1. Si0.5Ge0.5(100) with Si-OH and Ge-H on every dimer, zigzagging between the two sides of the row, reaction O-[C3H9Si]* + Ru(EtCp)2 → O-Ru(EtCp)* + [C3H9Si]EtCp (Ru(EtCp)2 = bis(ethylcyclopentadienyl)ruthenium) at a full inhibitor layer of (dimethylamino)trimethylsilane (bound by SiMe3(NMe2) + H* → SiC3H9* + C2H7N; 3.3 per nm²), less one molecule per cell,, cell footprint 1.22 nm², gas pressure set to 10 Pa: transition-state theory on HSE06-D3(BJ)//r2SCAN+rVV10 (remark: not checked against measurements; from a constrained structure, not a true saddle; one random arrangement of the alloy; the final products' energy is unknown; with estimated vibrations) log10 of the net rate per site in s⁻¹, ignoring competing reactions (150 °C) -56.8, log10 of the net rate per site in s⁻¹, ignoring competing reactions (250 °C) -46.3, log10 of the net rate per site in s⁻¹, ignoring competing reactions (350 °C) -39.2